Simulation summary

| Crystal | Space group | Case | Functional | Remark | Result |
|---|---|---|---|---|---|
| TiSi2 | Cmcm | 0.2 at.% excess Ti | PBEsol + dilute-defect thermodynamics | the same calculation in r2SCAN missed its lab check on diffusion in compounds | effective Arrhenius activation energy at 300 °C for vacancy-mechanism diffusion along [010] via V_Si, vacancy formation included 1.99 eV; effective Arrhenius activation energy at 300 °C for interstitial diffusion of Si along [010], defect formation included 6.55 eV |
| hafnium disilicide | Cmcm | Hf-rich by 0.2 at.% | RPBE + dilute-defect thermodynamics | the same calculation in r2SCAN missed its lab check on diffusion in compounds | effective activation energy of Si vacancy diffusion along the c axis at 300 °C (formation + migration) 0.32 eV; effective activation energy for diffusion along c via the Hf antisite-vacancy pair at 300 °C (formation + migration) 2.48 eV; apparent activation energy for diffusion parallel to c by the Si interstitial mechanism at 300 °C, formation and migration energies combined 4.57 eV |
| ditantalum silicide | I4/mcm | Si-rich by 0.2 at.% | RPBE + dilute-defect thermodynamics | the same calculation in r2SCAN missed its lab check on diffusion in compounds | effective activation energy of Si vacancy diffusion along the c axis at 300 °C (formation + migration) 5.32 eV; effective activation energy of Ta vacancy diffusion along the c axis at 300 °C (formation + migration) 4.51 eV; effective activation energy for diffusion along c via the Ta antisite-vacancy pair at 300 °C (formation + migration) 11.12 eV; effective activation energy for divacancy-mediated diffusion along the c axis at 300 °C (formation + migration) 6.22 eV; apparent activation energy for diffusion parallel to c by the Si interstitial mechanism at 300 °C, formation and migration energies combined 4.29 eV; apparent activation energy for diffusion parallel to c by the Ta interstitial mechanism at 300 °C, formation and migration energies combined 9.22 eV |
| palladium monosilicide | Pnma | Si-rich by 0.2 at.% | r2SCAN + dilute-defect thermodynamics | this method missed its lab check on diffusion in compounds | Q_eff (E_f + Em) for diffusion via Si vacancies, ∥ a, 300 °C 2.65 eV; Ea,eff(Pd_i, ∥a, 300 °C), formation plus migration 4.36 eV |
| diplatinum silicide | I4/mmm | Pt-rich by 0.2 at.% | RPBE + dilute-defect thermodynamics | the same calculation in r2SCAN missed its lab check on diffusion in compounds; a lower path may exist | Q_eff for basal-plane diffusion via Si vacancies at 300 °C, E_f + Em 2.71 eV; Q_eff ⊥ c (300 °C, Pt antisite-vacancy pair, formation + migration) 3.30 eV; Q_eff ⊥ c (300 °C, Si antisite-vacancy pair, formation + migration) 6.04 eV |
| nickel monosilicide | Pnma | Ni-rich by 0.2 at.% | r2SCAN + dilute-defect thermodynamics | this method missed its lab check on diffusion in compounds | Q_eff (E_f + Em) for diffusion via Si vacancies, ∥ a, 300 °C 2.04 eV; effective diffusion activation energy parallel to a at 300 °C, divacancy mechanism, including formation and migration terms 3.34 eV; Ea,eff(Ni_i, ∥a, 300 °C), formation plus migration 2.51 eV; Ea,eff(Si_i, ∥a, 300 °C), formation plus migration 5.47 eV |
| pentatungsten trisilicide | I4/mcm | Si-rich by 0.2 at.% | RPBE + dilute-defect thermodynamics | the same calculation in r2SCAN missed its lab check on diffusion in compounds; a lower path may exist | Q_eff for basal-plane diffusion via Si vacancies at 300 °C, E_f + Em 6.50 eV; Q_eff ⊥ c (300 °C, Si antisite-vacancy pair, formation + migration) 4.73 eV; Q_eff ⊥ c (300 °C, W antisite-vacancy pair, formation + migration) 7.35 eV; effective activation energy of diffusion perpendicular to the c axis at 300 °C, W interstitial mechanism, formation and migration included 7.03 eV |
| vanadium disilicide | P6222 | V-rich by 0.2 at.% | RPBE + dilute-defect thermodynamics | the same calculation in r2SCAN missed its lab check on diffusion in compounds | effective activation energy of Si vacancy diffusion along the c axis at 300 °C (formation + migration) 1.97 eV; apparent activation energy for diffusion parallel to c by the Si interstitial mechanism at 300 °C, formation and migration energies combined 5.72 eV; Q_eff (V interstitial, ∥ c, 300 °C), formation plus migration 5.19 eV |